Simulation summary

We ran r²SCAN+rVV10 on the (011) surface of Na3Cd2In9 (Immm) (remark: perhaps lowered by a distortion) and found that its surface energy is 0.7 J/m².
When the (023) surface of Fe₃Al₂Si₄ (Cmcm) (treated as non-magnetic) is calculated with DFT-r2SCAN, the surface energy is 2.1 J/m².
We ran DFT-r2SCAN on the (101) surface of Ru₃Si (P4/mmm) and found that its surface energy is 2.6 J/m².
We ran DFT-r2SCAN on the (110) surface of Cu2HgGeSeS3 (Cm) and found that its surface energy is 0.4 J/m².
When the (001) surface of BiThTe (P4/nmm) is calculated with r²SCAN+rVV10, the surface energy is 0.6 J/m².
When the (11-23) surface of Ta₂MnFe₃ (P6₃/mmc) is calculated with DFT-r2SCAN, the surface energy is 2.9 J/m².
When the (112) surface of LaHgSn2 (P4/mmm) is calculated with DFT-r2SCAN, the surface energy is 0.6 J/m².
When the (101) surface of NbSi (Cmcm) is calculated with DFT-r2SCAN, the surface energy is 1.4 J/m².
We ran DFT-r2SCAN on the (120) surface of MgCdZn₂O₄ (Pmn2₁) and found that its surface energy is 1.2 J/m².
When the (001) surface of Ta₄MoC₄ (I4/m) is calculated with DFT-r2SCAN, the surface energy is 2.0 J/m².
When the (10-13) surface of ZrAuGa (P-6m2) is calculated with DFT-r2SCAN, the surface energy is 1.6 J/m².
When the (20-1) surface of Cu₂ZnSiTe₂S₂ (C2) is calculated with DFT-r2SCAN, the surface energy is 0.5 J/m².
When the (310) surface of Zr₃GeSi (Cmmm) is calculated with DFT-r2SCAN, the surface energy is 2.1 J/m².
We ran DFT-r2SCAN on the (113) surface of Mn₈Ge (Fmmm) and found that its surface energy is 1.6 J/m².
When the (010) surface of HgCdPCl (Pna21) is calculated with r²SCAN+rVV10, the surface energy is 0.3 J/m².
When the (110) surface of Al₂GeSe (I-42d) is calculated with DFT-r2SCAN, the surface energy is 0.7 J/m².